Simulation summary

When Ca4Bi2O (Pnma) is calculated with r²SCAN, the shear modulus G is 23 GPa and the Young's modulus E is 58 GPa.
When MgCdGe2N4 (Pc) is calculated with r2SCAN+rVV10, the shear modulus G is 83 GPa and the Young's modulus E is 214 GPa.
We ran r²SCAN on Sn3PbCa8O16 (P2/m) and found that its shear modulus G is 68 GPa and its Young's modulus E is 173 GPa.
When Pb4TiO6 (Cc) is calculated with r²SCAN, the shear modulus G is 16 GPa and the Young's modulus E is 41 GPa.